Relaxed structures from a DFT study of interstitial O near the interface of amorphous SiO2 on amorphous InGaZnO4

They can include metastable forms and reference structures, such as a clean host or a free molecule. Learned potentials proposed many of the starting structures, and made any amorphous part.

A periodic cell (Ga20In20O151Si35Zn20, charge -1, net moment 1 μB), relaxed in r2SCAN:
246
Lattice="11 0 0 0 11 0 0 0 26.3236" pbc="T T T"
O 4.763 10.304 0.035
Si 9.312 10.066 0.12
O 7.621 9.966 0.177
O 9.763 0.544 0.416
O 6.727 1.893 0.403
O 1.533 7.487 0.514
Zn 8.845 2.141 0.621
O 4.642 3.752 0.56
Zn 0.452 5.782 0.597
Ga 6.282 0.159 0.726
O 2.163 2.519 0.71
O 2.115 10.461 0.789
In 5.4 5.792 0.951
O 9.546 6.027 0.989
O 6.645 7.459 1.161
O 9.985 9.031 1.197
In 8.633 7.553 1.931
Ga 0.905 8.694 1.932
Zn 2.98 3.88 1.991
In 1.895 1.009 2.187
O 9.015 3.249 2.174
O 1.052 4.733 2.196
O 6.061 10.774 2.48
O 4.282 5.395 2.682
Zn 4.622 9.365 2.708
O 2.696 8.447 2.827
Ga 10.668 3.615 2.853
O 5.98 2.851 3.142
O 10.937 7.452 3.094
O 0.731 10.238 3.115
O 0.398 1.996 3.265
O 3.517 10.913 3.295
O 3.109 2.511 3.417
Zn 7.845 2.509 3.494
O 8.16 8.552 3.682
Ga 5.541 4.509 3.798
Zn 3.649 6.99 3.756
O 7.001 5.634 3.89
Zn 0.792 5.892 3.944
Zn 7.4 10.289 3.874
In 5.028 1.199 3.98
O 8.553 0.829 4.224
O 5.132 8.204 4.241
Ga 2.242 9.857 4.15
O 10.336 4.53 4.479
In 10.642 0.602 4.64
In 9.954 8.171 4.808
O 2.419 6.143 4.949
Zn 6.818 7.401 4.876
Ga 2.557 2.204 5.179
O 1.759 0.538 5.343
O 6.136 10.871 5.255
In 8.393 4.954 5.372
O 7.308 3.16 5.518
O 4.755 4.602 5.463
O 2.662 8.993 5.686
O 8.572 6.963 5.841
O 10.623 9.828 5.751
O 4.282 1.921 5.864
Zn 5.014 9.304 5.962
O 1.824 3.597 6.147
O 0.195 6.966 6.092
In 7.949 1.248 6.348
O 10.129 1.852 6.297
Zn 10.87 3.652 6.311
Ga 3.131 4.951 6.32
Ga 1.909 7.506 6.499
Ga 5.632 3.505 6.711
O 6.199 7.921 6.925
In 1.984 10.458 7.241
O 9.457 4.766 7.271
O 8.194 10.46 7.38
O 6.16 1.839 7.528
O 3.048 6.388 7.451
Ga 10.039 6.596 7.524
O 4.236 10.143 7.549
Ga 4.498 0.975 7.617
O 6.587 4.902 7.634
Zn 10.057 9.794 7.628
Ga 7.529 8.802 7.846
O 3.957 3.857 7.923
O 2.701 1.289 7.992
O 1.538 8.586 8.133
Zn 10.373 1.653 8.339
O 9.228 8.094 8.256
O 8.5 2.237 8.414
Zn 5.618 6.619 8.359
O 0.305 10.977 8.459
Ga 2.422 2.945 8.622
Ga 7.964 4.038 8.583
O 0.586 3.221 8.801
O 0.376 6.113 8.786
Ga 6.786 1.506 9.348
In 2.269 6.984 9.404
O 5 0.806 9.533
O 4.335 7.649 9.524
O 6.863 9.086 9.545
Ga 10.786 4.649 9.699
In 4.777 9.656 9.738
Zn 4.829 4.064 9.835
O 6.625 3.309 9.918
O 8.945 4.898 9.914
Zn 0.927 9.707 10.025
O 3.195 2.895 10.357
O 6.251 6.066 10.393
O 3.429 5.484 10.525
O 2.761 10.136 10.687
O 7.664 0.747 10.758
In 8.329 9.728 10.859
O 10.309 10.373 10.891
O 1.343 7.986 11.094
Ga 7.906 5.848 11.187
In 3.411 1.013 11.264
Ga 4.723 6.638 11.288
O 0.528 4.949 11.362
O 9.8 2.507 11.472
Zn 2.35 4.184 11.549
O 8.939 7.289 11.655
In 7.739 2.626 11.813
O 5.122 10.352 11.777
Ga 10.661 0.91 11.884
O 1.37 1.561 12.079
O 4.619 8.205 12.24
O 5.728 2.396 12.399
In 0.098 6.902 12.364
O 7.603 4.63 12.544
Zn 10.55 3.85 12.673
In 2.672 8.871 12.747
O 7.599 9.604 12.788
O 4.511 5.601 13.048
O 3.664 1.167 13.362
O 2.138 6.818 13.421
Ga 5.725 9.394 13.415
O 9.98 0.093 13.472
O 2.386 4.145 13.49
Zn 8.459 7.981 13.485
Si 5.207 1.584 13.738
O 10.173 5.52 13.675
O 10.358 8.4 13.707
Zn 7.996 0.241 13.822
O 1.378 10.088 13.808
In 6.018 4.312 13.905
Si 3.082 5.582 13.906
O 8.259 2.167 14.02
O 6.071 0.242 14.052
In 1.899 2.079 14.097
O 10.871 2.753 14.232
Si 10.836 9.873 14.181
O 6.673 7.901 14.374
O 4.089 9.339 14.508
O 5.229 2.696 14.881
Si 9.465 2.603 15.03
Si 9.719 5.51 15.229
O 6.315 5.455 15.523
O 3.409 5.621 15.492
O 8.64 6.713 15.475
O 9.064 4.075 15.604
Si 6.988 6.876 15.605
O 10.362 10.03 15.746
O 2.095 2.108 16.087
O 0.027 5.732 16.145
Si 4.025 9.729 16.084
O 9.704 1.568 16.253
O 2.729 10.588 16.523
O 5.351 10.559 16.467
O 7.904 10.765 16.547
Si 9.508 0.022 16.691
Si 3.595 5.138 17.028
O 6.599 7.549 17.025
O 4.397 3.765 17.131
O 4.09 8.434 17.05
Si 2.482 1.051 17.207
Si 6.527 0.199 17.319
O 6.332 1.804 17.425
Si 0.578 5.554 17.637
O 2.092 4.993 17.653
Si 5.199 7.565 17.842
Si 4.988 2.547 17.975
O 4.462 6.14 17.972
O 3.811 1.441 18.072
O 9.957 10.782 18.217
O 1.303 0.955 18.315
O 0.567 7.041 18.296
O 10.587 4.591 18.5
O 6.523 10.614 18.836
Si 10.927 0.739 19.093
O 10.077 2.103 19.305
O 5.663 8.15 19.297
O 5.401 3.108 19.451
O 2.606 8.17 19.619
Si 1.17 7.424 19.728
Si 10.342 3.618 19.763
Si 5.862 9.642 19.931
O 3.131 4.007 20.428
O 4.345 10.026 20.389
O 0.244 0.069 20.524
O 0.173 8.425 20.52
O 1.387 6.068 20.571
O 0.656 3.562 20.691
Si 4.713 3.864 20.68
O 9.113 4.148 20.705
O 5.251 5.384 20.88
Si 3.335 8.873 20.891
Si 1.796 4.603 21.085
O 6.722 9.728 21.292
Si 0.603 9.749 21.364
O 2.176 9.616 21.741
O 4.051 7.692 21.764
O 4.959 3.025 22.042
Si 5.012 6.432 22.086
Si 8.821 3.967 22.286
O 6.485 6.97 22.428
O 7.542 3.022 22.525
O 1.944 4.738 22.683
O 10.826 9.814 22.758
Si 6.744 10.349 22.804
O 6.073 0.824 22.864
O 8.906 8.026 22.86
Si 6.109 2.424 22.997
O 10.156 3.419 23.009
O 8.526 5.399 23.048
O 8.325 10.59 23.134
Si 7.849 6.879 23.243
O 4.385 5.59 23.351
Si 9.431 9.46 23.439
Si 2.932 5.073 23.9
O 6.07 9.362 23.866
O 5.786 2.88 24.52
Si 10.573 3.429 24.582
O 2.361 6.351 24.731
O 0.752 2.348 24.802
O 2.98 3.702 24.775
O 7.57 6.922 24.848
O 9.695 9.386 25.02
O 3.01 0.932 25.102
O 2.839 9.085 25.074
O 10.908 4.92 25.174
O 9.143 3.152 25.337
Si 2.26 2.373 25.42
In 8.705 5.253 25.64
Si 2.746 7.58 25.721
In 6.175 8.449 25.666
Si 3.162 10.485 25.883
Si 5.95 3.211 26.095
O 4.296 7.279 26.212
O 6.878 4.55 26.318

A periodic cell (Ga20In20O151Si35Zn20, net moment 2 μB), relaxed in r2SCAN:
246
Lattice="11 0 0 0 11 0 0 0 26.3236" pbc="T T T"
O 6.878 4.561 0.007
Si 9.316 10.09 0.123
O 4.739 10.306 0.086
O 7.624 9.983 0.181
O 6.719 1.909 0.408
O 9.762 0.563 0.456
O 1.542 7.492 0.522
Zn 8.84 2.161 0.622
O 4.636 3.77 0.569
Zn 0.455 5.795 0.588
Ga 6.281 0.173 0.723
O 2.154 2.52 0.716
O 2.082 10.443 0.801
In 5.409 5.813 0.943
O 9.551 6.037 1.001
O 6.644 7.486 1.181
O 9.995 9.048 1.194
In 8.641 7.574 1.929
Ga 0.917 8.732 1.906
Zn 3.003 3.892 1.967
In 1.893 1.02 2.187
O 9.044 3.26 2.186
O 1.073 4.753 2.198
O 6.073 10.801 2.486
O 4.306 5.421 2.686
Zn 4.629 9.388 2.672
O 2.712 8.467 2.824
Ga 10.692 3.637 2.86
O 10.962 7.487 3.098
O 0.736 10.259 3.132
O 6.01 2.874 3.155
O 0.445 2.036 3.312
O 3.522 10.937 3.29
O 3.143 2.542 3.414
Zn 7.869 2.52 3.492
Zn 3.67 7.011 3.745
O 8.183 8.57 3.695
Ga 5.565 4.535 3.791
O 7.029 5.657 3.908
Zn 0.822 5.922 3.914
Zn 7.417 10.309 3.859
In 5.039 1.222 3.97
Ga 2.26 9.862 4.138
O 8.576 0.843 4.229
O 5.148 8.238 4.231
O 10.367 4.555 4.495
In 10.659 0.619 4.646
In 9.986 8.202 4.809
Zn 6.837 7.424 4.866
O 2.438 6.163 4.952
Ga 2.565 2.237 5.154
O 6.163 10.909 5.256
O 1.777 0.572 5.35
In 8.418 4.978 5.378
O 7.328 3.179 5.544
O 4.781 4.62 5.459
O 2.664 9.021 5.693
O 10.657 9.852 5.781
O 4.284 1.937 5.867
O 8.605 6.993 5.869
Zn 5.045 9.332 5.93
O 0.221 7.009 6.113
O 1.86 3.597 6.213
In 7.95 1.253 6.34
O 10.144 1.861 6.312
Zn 10.883 3.663 6.31
Ga 3.164 4.981 6.307
Ga 1.937 7.526 6.503
Ga 5.662 3.52 6.702
O 6.203 7.93 6.92
In 1.971 10.49 7.214
O 9.472 4.784 7.283
O 8.2 10.47 7.382
O 6.163 1.845 7.546
O 3.073 6.41 7.456
Ga 10.045 6.623 7.516
O 4.259 10.168 7.518
Ga 4.499 1.005 7.599
O 6.603 4.913 7.644
Zn 10.059 9.832 7.641
Ga 7.56 8.792 7.814
O 3.988 3.878 7.908
O 2.718 1.276 8.063
O 1.6 8.629 8.184
Zn 10.379 1.667 8.345
O 9.255 8.12 8.283
O 8.505 2.235 8.423
Zn 5.651 6.618 8.361
Ga 2.408 2.992 8.524
O 0.328 10.992 8.494
Ga 7.978 4.04 8.582
O 0.578 3.245 8.774
O 0.387 6.147 8.793
Ga 6.805 1.496 9.353
In 2.291 6.976 9.407
O 6.874 9.063 9.512
O 5 0.793 9.563
O 4.356 7.647 9.561
In 4.812 9.649 9.6
Ga 10.79 4.67 9.677
Zn 4.835 4.053 9.808
O 6.633 3.303 9.917
O 8.953 4.897 9.921
Zn 0.921 9.646 9.995
O 3.159 2.95 10.295
O 6.271 6.062 10.388
O 3.441 5.496 10.526
O 7.669 0.708 10.763
In 8.339 9.669 10.839
O 2.858 10.092 10.787
O 10.314 10.323 10.88
In 3.326 1.077 11.146
O 1.37 8.01 11.11
Ga 7.917 5.837 11.195
O 0.526 4.961 11.348
Ga 4.748 6.617 11.281
O 9.794 2.496 11.444
Zn 2.349 4.21 11.536
O 8.935 7.295 11.659
O 5.044 10.129 11.733
Ga 10.627 0.886 11.847
In 7.742 2.626 11.796
O 1.34 1.54 12.021
O 5.732 2.383 12.362
In 0.102 6.898 12.358
O 4.665 8.13 12.361
O 7.599 4.623 12.55
Zn 10.56 3.836 12.649
O 7.516 9.549 12.747
In 2.666 8.873 12.806
O 4.515 5.588 13.049
O 3.652 1.113 13.238
O 9.934 0.062 13.431
O 2.146 6.809 13.413
O 2.387 4.125 13.473
Zn 8.456 7.967 13.501
Ga 5.719 9.319 13.568
Zn 7.958 0.22 13.75
Si 5.175 1.552 13.666
O 10.188 5.505 13.659
O 10.353 8.393 13.695
O 1.351 10.117 13.816
In 6.015 4.272 13.912
Si 3.081 5.561 13.908
O 6.027 0.197 13.986
In 1.892 2.027 14.048
O 8.233 2.138 13.994
O 10.858 2.702 14.186
Si 10.808 9.873 14.175
O 6.706 7.922 14.473
O 4.049 9.304 14.559
O 5.17 2.643 14.829
Si 9.453 2.57 14.996
Si 9.735 5.477 15.215
O 6.317 5.432 15.514
O 3.405 5.609 15.491
O 8.657 6.68 15.47
O 9.062 4.046 15.559
Si 7.014 6.834 15.66
O 10.318 10.019 15.729
O 2.128 2.048 16.024
O 0.038 5.687 16.135
Si 4.006 9.707 16.145
O 9.685 1.55 16.226
O 5.329 10.576 16.434
O 7.873 10.757 16.543
O 2.698 10.535 16.587
Si 9.476 0.012 16.686
Si 3.588 5.115 17.03
O 4.394 3.741 17.099
O 6.633 7.471 17.093
O 4.143 8.418 17.098
Si 2.461 1.035 17.202
Si 6.501 0.189 17.323
O 6.309 1.792 17.438
Si 0.574 5.527 17.639
O 2.088 4.963 17.651
Si 5.223 7.517 17.896
Si 4.963 2.538 17.982
O 4.457 6.105 17.985
O 3.782 1.435 18.073
O 9.935 10.78 18.207
O 1.252 1.006 18.273
O 0.559 7.018 18.284
O 10.579 4.568 18.496
O 6.483 10.572 18.823
Si 10.9 0.748 19.082
O 10.035 2.097 19.317
O 5.676 8.107 19.348
O 5.366 3.114 19.45
O 2.588 8.128 19.625
Si 1.137 7.408 19.727
Si 10.327 3.609 19.773
Si 5.844 9.619 19.95
O 3.119 4.049 20.435
O 4.32 9.993 20.38
O 0.256 0.069 20.496
O 0.144 8.43 20.494
O 1.315 6.056 20.586
O 0.649 3.538 20.69
Si 4.697 3.876 20.686
O 9.108 4.163 20.712
O 5.267 5.384 20.891
Si 3.311 8.844 20.895
Si 1.767 4.602 21.097
Si 0.585 9.747 21.345
O 6.7 9.744 21.307
O 2.152 9.593 21.737
O 4.03 7.674 21.777
O 4.936 3.029 22.044
Si 5.005 6.426 22.098
Si 8.808 3.981 22.291
O 7.523 3.043 22.526
O 6.466 6.984 22.461
O 1.92 4.734 22.695
O 10.801 9.833 22.733
Si 6.725 10.368 22.818
O 6.055 0.842 22.876
O 8.89 8.044 22.875
Si 6.092 2.441 23
O 10.142 3.427 23.014
O 8.52 5.413 23.06
O 8.304 10.607 23.146
Si 7.841 6.891 23.257
O 4.373 5.574 23.354
Si 9.418 9.483 23.439
Si 2.92 5.062 23.904
O 6.045 9.39 23.887
O 5.774 2.901 24.525
Si 10.563 3.433 24.584
O 2.36 6.34 24.745
O 0.735 2.345 24.812
O 2.969 3.691 24.78
O 7.571 6.935 24.866
O 9.705 9.427 25.019
O 2.993 0.922 25.123
O 2.836 9.084 25.081
O 10.903 4.922 25.182
O 9.13 3.163 25.339
Si 2.243 2.368 25.423
In 8.707 5.265 25.646
Si 2.75 7.577 25.72
In 6.181 8.459 25.67
Si 3.145 10.477 25.899
Si 5.943 3.226 26.098
O 4.302 7.287 26.209

A periodic cell (Ga20In20O151Si35Zn20, charge +2), relaxed in r2SCAN:
246
Lattice="11 0 0 0 11 0 0 0 26.3236" pbc="T T T"
O 6.875 4.544 0.013
Si 9.312 10.102 0.1
O 7.619 9.982 0.172
O 4.689 10.278 0.219
O 6.712 1.904 0.439
O 9.744 0.566 0.51
O 1.56 7.47 0.548
O 4.636 3.77 0.612
Zn 0.46 5.79 0.581
Ga 6.279 0.164 0.738
Zn 8.822 2.167 0.659
O 2.14 2.513 0.76
O 2.013 10.405 0.835
In 5.427 5.815 0.934
O 9.557 6.016 1.033
O 6.678 7.481 1.186
O 10.01 9.052 1.158
In 8.672 7.589 1.94
Ga 0.929 8.788 1.873
Zn 3.028 3.901 1.965
In 1.863 1.028 2.21
O 9.084 3.23 2.244
O 1.087 4.764 2.221
O 6.087 10.843 2.519
Zn 4.595 9.449 2.605
O 4.338 5.463 2.7
O 2.692 8.507 2.843
Ga 10.717 3.66 2.919
O 10.951 7.543 3.108
O 6.052 2.921 3.196
O 0.727 10.309 3.174
O 3.5 10.98 3.307
O 0.517 2.094 3.445
O 3.202 2.591 3.45
Zn 7.893 2.534 3.549
Zn 3.684 7.053 3.714
O 8.199 8.591 3.727
Ga 5.594 4.588 3.798
Zn 0.835 5.977 3.859
Zn 7.404 10.325 3.899
In 5.037 1.268 3.958
O 7.062 5.709 3.972
O 5.146 8.306 4.202
Ga 2.256 9.88 4.164
O 8.581 0.849 4.287
O 10.37 4.613 4.541
In 10.678 0.63 4.705
In 9.995 8.229 4.842
O 2.43 6.219 4.939
Zn 6.832 7.484 4.854
Ga 2.586 2.271 5.156
O 6.13 10.944 5.274
O 1.82 0.614 5.429
O 4.809 4.674 5.464
In 8.413 5.039 5.458
O 7.343 3.201 5.595
O 2.737 9.051 5.722
O 10.796 9.838 5.804
O 4.315 1.982 5.923
Zn 4.977 9.368 5.915
O 8.624 7.069 5.997
O 0.207 7.047 6.183
O 10.141 1.926 6.334
O 1.911 3.608 6.289
Zn 10.908 3.732 6.319
Ga 3.182 5.041 6.258
In 7.949 1.298 6.385
Ga 1.924 7.571 6.5
Ga 5.66 3.534 6.709
O 6.21 7.99 6.852
O 8.322 10.426 7.15
O 9.48 4.82 7.345
In 2.058 10.537 7.26
O 2.998 6.406 7.458
Ga 4.563 1.036 7.629
O 6.659 4.931 7.621
Ga 10.028 6.689 7.593
Zn 10.132 9.847 7.643
O 4.307 10.217 7.566
O 6.199 1.868 7.656
Ga 7.542 8.891 7.744
O 4.058 3.945 7.901
O 1.609 8.672 8.202
O 2.817 1.312 8.257
Zn 10.412 1.721 8.323
Zn 5.76 6.635 8.259
Ga 2.431 3.096 8.42
O 9.206 8.197 8.446
O 0.371 0.071 8.462
O 8.529 2.216 8.514
Ga 8.018 4.055 8.584
O 0.599 3.301 8.722
O 0.353 6.224 8.89
In 2.332 6.989 9.401
O 4.419 7.699 9.376
O 6.903 9.372 9.422
Ga 6.848 1.515 9.513
O 5.094 0.787 9.746
Ga 10.832 4.671 9.716
In 4.815 9.692 9.732
Zn 4.859 4.121 9.791
O 6.654 3.383 9.938
O 8.99 4.836 9.987
Zn 1.016 9.661 9.962
O 6.505 6.379 10.249
O 3.141 3.119 10.251
O 3.648 5.633 10.575
In 8.552 9.182 10.663
O 2.852 10.155 10.658
O 10.322 10.267 10.703
In 3.155 1.168 10.872
O 7.819 0.856 10.989
Ga 4.947 6.932 11.102
O 1.48 8.018 11.139
Ga 7.984 5.877 11.194
O 0.669 4.976 11.333
O 9.942 2.612 11.407
Ga 10.542 0.869 11.634
Zn 2.563 4.376 11.591
O 9.105 7.272 11.626
In 7.896 2.878 11.752
O 1.276 1.454 11.883
O 4.818 8.715 11.887
O 5.825 2.518 12.392
In 0.228 6.865 12.376
O 7.584 9.37 12.529
O 7.595 4.762 12.595
Zn 10.978 3.762 12.718
In 2.756 8.948 12.705
Zn 7.91 0.253 13.042
O 3.671 1.066 12.955
O 5.017 6.439 12.958
O 9.91 0.034 13.228
O 4.379 5.183 13.234
O 2.205 6.816 13.439
Si 5.163 1.473 13.476
O 2.169 4.107 13.493
Ga 5.797 9.213 13.459
O 6.017 0.088 13.573
O 10.316 5.441 13.638
Zn 8.559 7.973 13.552
O 10.46 8.406 13.639
O 1.358 10.249 13.771
In 1.804 1.516 13.942
O 8.189 2.092 13.86
In 6.22 4.029 14.069
Si 2.871 5.474 14.063
Si 10.788 9.925 14.078
O 10.86 2.523 14.172
O 4.08 9.223 14.439
O 6.791 7.993 14.508
O 5.16 2.407 14.786
Si 9.402 2.472 14.9
Si 9.756 5.39 15.157
O 8.988 3.979 15.384
O 6.253 5.449 15.444
O 8.669 6.608 15.354
O 3.238 5.587 15.606
Si 7.032 6.808 15.628
O 10.262 10.07 15.603
O 2.261 1.911 15.84
Si 4.05 9.639 16.043
O 9.542 1.525 16.187
O 0 5.521 16.162
O 5.329 10.596 16.244
O 2.715 10.422 16.505
O 7.826 10.656 16.598
Si 9.405 10.975 16.644
O 4.253 8.368 16.999
Si 2.482 0.94 17.096
O 4.374 3.7 17.078
Si 3.523 5.055 17.121
O 6.684 7.353 17.103
Si 6.437 0.147 17.274
O 6.276 1.761 17.397
Si 0.513 5.405 17.689
O 2.038 4.853 17.753
Si 5.254 7.45 17.882
O 3.762 1.36 18.005
Si 4.929 2.484 17.971
O 4.426 6.071 18.003
O 1.207 1.006 18.074
O 9.959 10.709 18.125
O 0.473 6.91 18.289
O 10.518 4.445 18.525
O 6.29 10.541 18.766
Si 10.935 0.669 18.993
O 10.048 1.979 19.331
O 5.664 8.059 19.33
O 5.294 3.039 19.449
O 2.504 8.012 19.621
Si 1.04 7.318 19.738
Si 10.308 3.489 19.815
Si 5.741 9.58 19.934
O 0.422 10.964 20.347
O 4.206 9.893 20.357
O 3.098 4.065 20.455
O 0.053 8.359 20.483
O 1.195 5.977 20.618
O 0.641 3.443 20.721
Si 4.669 3.829 20.699
O 9.078 4.032 20.739
O 5.308 5.308 20.902
Si 3.238 8.719 20.893
Si 1.723 4.548 21.129
Si 0.554 9.677 21.3
O 6.595 9.748 21.29
O 4.008 7.569 21.747
O 2.083 9.42 21.779
O 4.891 2.983 22.058
Si 5.012 6.356 22.099
Si 8.777 3.92 22.322
O 6.455 6.956 22.474
O 7.48 3.007 22.589
O 10.699 9.91 22.627
O 1.898 4.685 22.726
Si 6.633 10.339 22.816
O 5.973 0.812 22.915
O 8.882 8.029 22.88
Si 6.039 2.409 23.032
O 10.114 3.375 23.053
O 8.518 5.381 23.052
O 8.209 10.575 23.143
Si 7.844 6.861 23.247
O 4.372 5.514 23.36
Si 9.372 9.498 23.401
Si 2.916 5.024 23.918
O 5.956 9.362 23.896
O 5.719 2.871 24.559
Si 10.554 3.407 24.612
O 2.958 3.665 24.821
O 2.371 6.31 24.765
O 0.721 2.32 24.86
O 7.584 6.915 24.864
O 9.712 9.492 24.98
O 2.83 9.066 25.116
O 2.979 0.896 25.194
O 10.894 4.908 25.193
O 9.128 3.158 25.391
Si 2.231 2.348 25.461
In 8.708 5.264 25.659
Si 2.759 7.549 25.732
In 6.201 8.431 25.66
Si 3.115 10.446 25.952
Si 5.928 3.214 26.118
O 4.316 7.279 26.22

A periodic cell (Ga20In20O151Si35Zn20, charge +1, net moment 1 μB), relaxed in r2SCAN:
246
Lattice="11 0 0 0 11 0 0 0 26.3236" pbc="T T T"
Si 9.316 10.1 0.106
O 4.733 10.3 0.097
O 7.622 9.986 0.18
O 6.722 1.911 0.434
O 9.765 0.568 0.455
O 1.553 7.49 0.521
Zn 8.839 2.163 0.629
O 4.634 3.769 0.593
Zn 0.456 5.803 0.571
Ga 6.277 0.172 0.725
O 2.15 2.518 0.735
O 2.074 10.429 0.817
In 5.41 5.819 0.926
O 9.554 6.039 1.002
O 6.653 7.486 1.163
O 10.007 9.057 1.173
In 8.646 7.59 1.91
Ga 0.924 8.765 1.881
Zn 3.012 3.904 1.962
In 1.89 1.026 2.195
O 9.071 3.262 2.193
O 1.083 4.768 2.193
O 6.053 10.822 2.493
O 4.314 5.45 2.683
Zn 4.607 9.421 2.664
O 2.706 8.494 2.83
Ga 10.709 3.657 2.872
O 10.967 7.522 3.091
O 6.017 2.898 3.166
O 0.73 10.288 3.151
O 3.505 10.967 3.327
O 0.494 2.078 3.369
O 3.169 2.576 3.433
Zn 7.872 2.542 3.479
Zn 3.677 7.036 3.731
O 8.176 8.586 3.679
Ga 5.574 4.566 3.78
Zn 7.415 10.33 3.84
O 7.036 5.686 3.913
Zn 0.832 5.958 3.869
In 5.036 1.254 3.982
O 8.572 0.864 4.216
O 5.136 8.279 4.234
Ga 2.249 9.868 4.152
O 10.381 4.592 4.503
In 10.653 0.646 4.651
Zn 6.842 7.465 4.843
In 9.978 8.22 4.796
O 2.428 6.194 4.939
Ga 2.549 2.251 5.143
O 6.181 10.95 5.265
O 1.761 0.6 5.409
O 4.788 4.648 5.45
In 8.419 5.005 5.382
O 7.321 3.204 5.556
O 2.648 9.05 5.719
O 10.554 9.892 5.784
O 4.258 1.95 5.903
O 8.611 7.017 5.883
Zn 5.034 9.385 5.923
O 0.203 7.063 6.139
In 7.937 1.273 6.315
O 10.121 1.918 6.291
O 1.887 3.596 6.277
Zn 10.885 3.712 6.304
Ga 3.165 5.018 6.259
Ga 1.911 7.561 6.522
Ga 5.662 3.546 6.703
O 6.231 8.006 6.873
O 9.475 4.829 7.303
In 2.004 10.537 7.256
O 2.985 6.384 7.463
Ga 10.01 6.689 7.528
O 4.255 10.216 7.535
O 8.155 10.581 7.513
Ga 4.512 1.04 7.623
O 6.162 1.869 7.566
O 6.641 4.948 7.605
Zn 10.03 9.897 7.654
Ga 7.518 8.883 7.845
O 4.046 3.942 7.907
O 2.765 1.317 8.25
Zn 5.732 6.623 8.224
O 1.622 8.661 8.216
Zn 10.391 1.719 8.3
O 9.208 8.188 8.315
O 8.518 2.269 8.437
Ga 2.417 3.101 8.432
O 0.33 0.048 8.465
Ga 8.009 4.077 8.559
O 0.584 3.303 8.734
O 0.349 6.234 8.843
Ga 6.867 1.472 9.331
O 4.404 7.68 9.347
In 2.309 6.979 9.414
O 6.814 9.109 9.553
O 5.061 0.784 9.656
Ga 10.811 4.703 9.675
In 4.753 9.696 9.666
Zn 4.863 4.143 9.83
O 6.632 3.322 9.876
O 8.976 4.86 9.955
Zn 0.968 9.655 9.958
O 3.132 3.138 10.264
O 6.421 6.167 10.308
O 3.604 5.664 10.676
O 2.847 10.159 10.685
O 7.733 0.704 10.783
In 8.375 9.602 10.806
O 10.333 10.264 10.834
In 3.139 1.179 10.88
Ga 4.944 6.956 11.044
Ga 7.981 5.831 11.238
O 1.465 8.011 11.151
O 0.592 4.984 11.334
O 9.814 2.523 11.438
In 7.776 2.712 11.642
Zn 2.452 4.361 11.596
Ga 10.559 0.864 11.736
O 9.025 7.275 11.683
O 1.265 1.529 11.911
O 4.8 8.65 11.912
In 0.153 6.901 12.349
O 5.851 2.486 12.427
Zn 10.696 3.801 12.646
O 7.701 4.609 12.593
In 2.717 8.956 12.709
O 7.595 9.457 12.729
O 3.641 1.133 12.97
O 4.961 6.428 13.051
O 4.417 5.242 13.326
O 9.907 0.081 13.367
Si 5.132 1.5 13.515
O 2.243 4.077 13.528
O 2.171 6.79 13.463
Zn 8.547 7.939 13.539
Ga 5.779 9.207 13.473
O 5.949 0.089 13.623
Zn 7.907 0.23 13.566
O 10.303 5.478 13.674
O 10.452 8.42 13.691
O 1.369 10.259 13.762
In 1.828 1.728 13.957
O 8.169 2.125 14.081
Si 2.83 5.473 14.119
Si 10.822 9.93 14.131
O 10.851 2.623 14.179
In 6.568 3.774 14.248
O 4.071 9.2 14.45
O 6.708 7.859 14.452
O 5.165 2.379 14.851
Si 9.477 2.519 15.012
Si 9.776 5.439 15.195
O 6.289 5.35 15.428
O 8.662 6.624 15.402
O 9.02 4.023 15.49
Si 7.008 6.743 15.612
O 3.219 5.595 15.654
O 10.348 10.071 15.684
O 2.151 1.921 15.909
Si 4.053 9.626 16.046
O 0.039 5.58 16.174
O 9.682 1.554 16.277
O 5.368 10.537 16.263
O 2.733 10.428 16.498
O 7.876 10.738 16.501
Si 9.472 10.995 16.681
O 4.227 8.353 17.011
Si 2.462 0.926 17.114
O 4.361 3.693 17.11
O 6.647 7.311 17.074
Si 6.479 0.146 17.248
Si 3.514 5.045 17.158
O 6.285 1.751 17.401
Si 0.523 5.444 17.706
O 2.03 4.851 17.796
Si 5.241 7.44 17.881
O 3.765 1.339 18.005
Si 4.927 2.461 17.972
O 4.415 6.064 18.038
O 1.231 0.906 18.157
O 9.916 10.714 18.196
O 0.506 6.952 18.298
O 10.494 4.502 18.523
O 6.409 10.511 18.734
Si 10.921 0.671 19.047
O 10.063 2.017 19.313
O 5.696 8.056 19.314
O 5.309 3.013 19.452
O 2.55 8.071 19.597
Si 1.099 7.357 19.736
Si 10.3 3.526 19.802
Si 5.817 9.578 19.906
O 4.287 9.925 20.327
O 0.335 0.005 20.445
O 3.105 4.018 20.451
O 0.115 8.382 20.503
O 1.285 6.009 20.596
O 0.635 3.491 20.701
Si 4.68 3.809 20.696
O 9.068 4.055 20.729
O 5.29 5.303 20.881
Si 3.295 8.771 20.866
Si 1.748 4.56 21.113
Si 0.592 9.696 21.34
O 6.673 9.747 21.257
O 4.037 7.6 21.72
O 2.151 9.5 21.744
O 4.912 2.974 22.058
Si 5.017 6.365 22.073
Si 8.787 3.933 22.317
O 6.472 6.943 22.43
O 7.497 3.011 22.58
O 1.905 4.698 22.708
O 10.789 9.834 22.71
Si 6.708 10.338 22.786
O 6.028 0.803 22.89
O 8.891 8.022 22.863
Si 6.064 2.4 23.028
O 10.132 3.393 23.028
O 8.522 5.387 23.05
O 8.288 10.582 23.1
Si 7.842 6.866 23.239
O 4.371 5.535 23.337
Si 9.407 9.471 23.415
O 6.044 9.339 23.848
Si 2.917 5.047 23.904
O 5.731 2.854 24.552
Si 10.559 3.426 24.595
O 2.365 6.339 24.731
O 0.729 2.339 24.834
O 2.964 3.69 24.804
O 7.567 6.918 24.849
O 9.688 9.44 24.998
O 2.983 0.918 25.145
O 2.829 9.085 25.081
O 10.901 4.921 25.178
Si 2.237 2.365 25.439
O 9.127 3.168 25.354
In 8.703 5.266 25.648
Si 2.753 7.573 25.71
In 6.188 8.454 25.651
Si 3.138 10.469 25.908
Si 5.933 3.216 26.112
O 4.307 7.288 26.195
O 6.866 4.555 26.315
